Computed values

Compound, Space group, Functional, Remark, Highest Γ-point phonon frequency [cm^-1]
ordered Ge0.5SiSn0.5C, Cm, PET-OMAD-S (machine-learned potential), without LO-TO splitting, 770
Ga2AlBi3, I-4m2, DFT-PBEsol, without LO-TO splitting, 292
Ga3AlN3P, Cm, PET-MAD-S 1.6 (machine-learned potential), without LO-TO splitting, 628
Hf2Ti2CN3, R-3m, PET-MAD-S 1.6 (machine-learned potential), without LO-TO splitting, 600
PtNiGeSi, Pmc2_1, MACE-MPA-0 (machine-learned potential), without LO-TO splitting, 315
W2MoSi6, C2/m, DFT-PBE, without LO-TO splitting, 433
Fe2CoNi, Pmmm, MACE-MPA-0 (machine-learned potential), without LO-TO splitting, 223
Ga2AlP2As, Imm2, PET-OMat-S (machine-learned potential), without LO-TO splitting, 413
TiIrSi2, P2_1/m, PET-MAD-S 1.6 (machine-learned potential), without LO-TO splitting, 446
Y2Sc3N5, I4/mmm, PET-OMat-S (machine-learned potential), without LO-TO splitting, 619
Ni3In2Bi2, C2/m, MACE-MPA-0 (machine-learned potential), without LO-TO splitting, 178
Zn6SSe5, Cm, Stillinger-Weber (force field), without LO-TO splitting, 424
Al2CS, R3m, PET-MAD-S 1.6 (machine-learned potential), without LO-TO splitting, 742
ordered Ba2Hg0.5Cd0.5Sn, R-3m, DFT-PBE, without LO-TO splitting, 90
AuCu2Al, Pmmm, vdW-DF2, doubtful: it relaxed to a cell whose proportions differ from the given one's by over 8%; without LO-TO splitting, 247
CsRbO2, Imm2, DFT-PBEsol, without LO-TO splitting, 838
Fe3Ni2, C2/m, PET-OMat-S (machine-learned potential), without LO-TO splitting, 284
Ca2AgZn, Amm2, PET-MAD-S 1.6 (machine-learned potential), without LO-TO splitting, 174
Be3ZnO4, Amm2, DFT-PBE, without LO-TO splitting, 885
TiIrO4, Cmmm, DFT-PBE, without LO-TO splitting, 755
Li2TaNbN4, C2/m, DFT (LDA), without LO-TO splitting, 714
ordered Sn0.5Si0.5O2, C222_1, SevenNet-0 (machine-learned potential), without LO-TO splitting, 1011
Li4BaN2, I4_1/amd, PET-OMAD-S (machine-learned potential), without LO-TO splitting, 677
Mg3Zn2O5, C2/m, SevenNet-0 (machine-learned potential), without LO-TO splitting, 551